r2SCAN+rVV10 predicts that CaPd3P (Aea2) has a ρ of 7.37 g/cc, an energy relative to the most stable decomposition products of -5 meV atom⁻¹, a cohesive energy Ec of 4.65 eV per atom and a density of states at the Fermi level of 0.29 per eV per atom.

DFT (r2SCAN) predicts that TiNbVAl (F-43m) has an average volume per atom of 16.2 Å3/atom.